Simulation summary

| Compound | Space group | Theory | Result |
|---|---|---|---|
| In6Au3Ba2 | #189 | DFT (r2SCAN) | ⟨V_Bader⟩(Ba) 27.6 Å^3; ⟨V_Bader⟩(Au) 30.4 Å^3; ⟨V_Bader⟩(In) 25.7 Å^3 |
| AlLa4Ge3 | #25 | DFT (r2SCAN) | ⟨V_Bader⟩(La) 26.5 Å^3; ⟨V_Bader⟩(Al) 24.5 Å^3; ⟨V_Bader⟩(Ge) 30.2 Å^3 |
| Ga3Au8Ba3 | #12 | DFT (r2SCAN) | ⟨V_Bader⟩(Ba) 24.8 Å^3; ⟨V_Bader⟩(Au) 25.8 Å^3; ⟨V_Bader⟩(Ga) 16.5 Å^3 |
| InYTl2Br6 | #146 | r²SCAN+rVV10 | ⟨V_Bader⟩(Tl) 35.1 Å^3; ⟨V_Bader⟩(Y) 14.8 Å^3; ⟨V_Bader⟩(In) 31.2 Å^3; ⟨V_Bader⟩(Br) 39.6 Å^3 |
| La6SbO12 | #148 | DFT (r2SCAN) | ⟨V_Bader⟩(La) 18.8 Å^3; ⟨V_Bader⟩(Sb) 9.6 Å^3; ⟨V_Bader⟩(O) 15.4 Å^3 |
| Ag2Pt5Mn | #139 | DFT (r2SCAN) | ⟨V_Bader⟩(Mn) 9.5 Å^3; ⟨V_Bader⟩(Pt) 17.1 Å^3; ⟨V_Bader⟩(Ag) 14.8 Å^3 |
| NiCuF2 | #166 | r²SCAN+U+rVV10 | ⟨V_Bader⟩(Cu) 22.8 Å^3; ⟨V_Bader⟩(Ni) 8.1 Å^3; ⟨V_Bader⟩(F) 12.2 Å^3 |
| C15H14BrN3O4 | #4 | r²SCAN+rVV10 | ⟨V_Bader⟩(C) 9.5 Å^3; ⟨V_Bader⟩(H) 5.6 Å^3; ⟨V_Bader⟩(O) 15.9 Å^3; ⟨V_Bader⟩(N) 10.8 Å^3; ⟨V_Bader⟩(Br) 41.2 Å^3 |
| La3IrZn3 | C2/m | DFT (r2SCAN) | ⟨V_Bader⟩(La) 25.7 Å^3; ⟨V_Bader⟩(Ir) 26.5 Å^3; ⟨V_Bader⟩(Zn) 23.0 Å^3 |
| FeMn3Sr6O14 | #38 | r²SCAN+U | ⟨V_Bader⟩(Sr) 15.5 Å^3; ⟨V_Bader⟩(Mn) 6.6 Å^3; ⟨V_Bader⟩(Fe) 6.6 Å^3; ⟨V_Bader⟩(O) 12.4 Å^3 |
| Ta2NbB2 | P4/mbm | DFT (r2SCAN) | ⟨V_Bader⟩(Ta) 13.5 Å^3; ⟨V_Bader⟩(Nb) 14.0 Å^3; ⟨V_Bader⟩(B) 11.0 Å^3 |
| ZnIr5Sc6 | #71 | DFT (r2SCAN) | ⟨V_Bader⟩(Sc) 9.8 Å^3; ⟨V_Bader⟩(Ir) 25.0 Å^3; ⟨V_Bader⟩(Zn) 17.6 Å^3 |
| LaGe3N5 | #19 | DFT (r2SCAN) | ⟨V_Bader⟩(La) 20.2 Å^3; ⟨V_Bader⟩(Ge) 8.8 Å^3; ⟨V_Bader⟩(N) 14.9 Å^3 |
| Zn4AuPd | #12 | DFT (r2SCAN) | ⟨V_Bader⟩(Pd) 17.3 Å^3; ⟨V_Bader⟩(Au) 20.3 Å^3; ⟨V_Bader⟩(Zn) 12.4 Å^3 |
| In2Cu2Pd2TiHf | #115 | DFT (r2SCAN) | ⟨V_Bader⟩(Hf) 13.9 Å^3; ⟨V_Bader⟩(Ti) 10.8 Å^3; ⟨V_Bader⟩(Pd) 20.0 Å^3; ⟨V_Bader⟩(Cu) 15.2 Å^3; ⟨V_Bader⟩(In) 17.5 Å^3 |
| Rb2Au2ZrSe4 | C222 | r²SCAN+rVV10 | ⟨V_Bader⟩(Rb) 28.0 Å^3; ⟨V_Bader⟩(Au) 26.6 Å^3; ⟨V_Bader⟩(Zr) 14.4 Å^3; ⟨V_Bader⟩(Se) 33.3 Å^3 |
| C10H8O4N6 | #2 | r²SCAN+rVV10 | ⟨V_Bader⟩(C) 8.4 Å^3; ⟨V_Bader⟩(H) 6.1 Å^3; ⟨V_Bader⟩(O) 15.4 Å^3; ⟨V_Bader⟩(N) 13.9 Å^3 |
| Gd3Li4Si4 | #71 | DFT (r2SCAN) | ⟨V_Bader⟩(Li) 3.4 Å^3; ⟨V_Bader⟩(Gd) 19.4 Å^3; ⟨V_Bader⟩(Si) 33.6 Å^3 |
| Ni3Li5N3 | #189 | DFT (r2SCAN) | ⟨V_Bader⟩(Li) 3.3 Å^3; ⟨V_Bader⟩(Ni) 19.8 Å^3; ⟨V_Bader⟩(N) 16.3 Å^3 |
| La2PdPtCu | P21/m | DFT (r2SCAN) | ⟨V_Bader⟩(La) 22.5 Å^3; ⟨V_Bader⟩(Pd) 23.2 Å^3; ⟨V_Bader⟩(Pt) 30.0 Å^3; ⟨V_Bader⟩(Cu) 16.4 Å^3 |
| Mo2GaCsO8 | #164 | DFT (r2SCAN) | ⟨V_Bader⟩(Cs) 35.3 Å^3; ⟨V_Bader⟩(Ga) 6.7 Å^3; ⟨V_Bader⟩(Mo) 11.6 Å^3; ⟨V_Bader⟩(O) 17.8 Å^3 |
| FeTa3B7 | #63 | DFT (r2SCAN) | ⟨V_Bader⟩(Ta) 11.7 Å^3; ⟨V_Bader⟩(Fe) 8.6 Å^3; ⟨V_Bader⟩(B) 7.8 Å^3 |
| Al2Cs3F9 | #194 | DFT (r2SCAN) | ⟨V_Bader⟩(Cs) 33.8 Å^3; ⟨V_Bader⟩(Al) 3.1 Å^3; ⟨V_Bader⟩(F) 15.2 Å^3 |
| ZnRh4Nb3 | #51 | DFT (r2SCAN) | ⟨V_Bader⟩(Nb) 13.3 Å^3; ⟨V_Bader⟩(Rh) 17.3 Å^3; ⟨V_Bader⟩(Zn) 11.9 Å^3 |